First-principles data

Task: estimate the r2SCAN+rVV10 result for a surface Zr atom (bonded to 6 O, and to N of the adsorbate; 0.9 Å below the adsorbate-free surface's top heavy atom; one of 2 alike) beside intact adsorbed Sn(NMe2)4 on clean monoclinic ZrO2(-111) surface (θ = 0.75 nm⁻²).
Answer: minimum Zr–O bond length 2.08 angstrom, longest Zr–O bond length 2.37 angstrom and zirconium–nitrogen bond distance to the adsorbate 2.31 angstrom